{"formula": "VSe2", "sg": "P63/mmc", "case": "sheet, 4 layers", "xc": "r2SCAN+D3(BJ)", "cleavage energy [J/m2]": 0.46}
{"formula": "ordered WS1.5Se0.5", "sg": "P21/m", "case": "atomically thin sheet, 2-layer-thick film", "xc": "PET-MAD-S 1.6+D3(BJ) (machine-learned potential)", "cleavage energy [J/m2]": 0.46}
{"formula": "HgSnSe2", "sg": "R3m", "case": "atomically thin sheet, thickness 1 layer", "xc": "SevenNet-l3i5+D3(BJ) (machine-learned potential)", "cleavage energy [J/m2]": 0.37}
{"formula": "BiSc2SbTe6", "sg": "Pm", "case": "atomically thin sheet, 2-layer-thick film", "xc": "rVV10", "cleavage energy [J/m2]": 0.57}
{"formula": "ZrGeSSe3", "sg": "Cmc21", "case": "atomically thin sheet, 2-layer-thick film", "xc": "HSE06+D3", "cleavage energy [J/m2]": 0.28}
{"formula": "ZrS2 (zirconium disulphide)", "sg": "R-3m", "case": "atomically thin sheet, thickness 1 layer", "xc": "vdW-DF3-opt1", "cleavage energy [J/m2]": 0.28}
{"formula": "SbSeCl", "sg": "R-3m", "case": "sheet, 5 layers", "xc": "rVV10", "cleavage energy [J/m2]": 0.33}
{"formula": "VHf3Te8", "sg": "R-3m", "case": "atomically thin sheet, thickness 1 layer", "xc": "r2SCAN+D3(BJ)", "remark": "doubtful", "cleavage energy [J/m2]": 0.17}
{"formula": "Sb2SeTe2", "sg": "P2/m", "case": "sheet, 3 layers", "xc": "r2SCAN+D3(BJ)", "cleavage energy [J/m2]": 0.31}
{"formula": "ordered In0.5Ga0.5S0.75Se0.25", "sg": "Cm", "case": "atomically thin sheet, thickness 1 layer", "xc": "SevenNet-0+D3(BJ) (machine-learned potential)", "cleavage energy [J/m2]": 0.29}
{"formula": "ZrSnS4", "sg": "P21/m", "case": "sheet, 1 layer", "xc": "LDA", "cleavage energy [J/m2]": 0.25}
{"formula": "ReNb3Se8", "sg": "Cm", "case": "atomically thin sheet, thickness 1 layer", "xc": "r2SCAN+D3(BJ)", "cleavage energy [J/m2]": 0.45}